- Ca₂InIr₂Sn₃(010) slab (#8), 4.3 Å thick film: hybrid DFT (HSE06) density of states N(E) averaged over approximately E_F ± 0.2 eV 0.426 states/eV per atom